Calculated properties

ZrO₂(-111) (monoclinic, clean surface), surface Zr atom (bonded to 6 O, and to N of the adsorbate; 0.8 Å below the adsorbate-free surface's top heavy atom; one of 2 alike) beside intact adsorbed Zr(NEtMe)4, surface coverage 0.75 nm⁻²; r²SCAN ΔSCF on r²SCAN+rVV10 geometries (remark: its lab check passed, but had no case like this; its calibration, in a metal, may not carry over; less sure for a transition metal in a compound); Zr 3d5/2 core-level binding energy (CLBE, from the surface's pre-adsorption vacuum level, aligned to one measured peak) 186.44 eV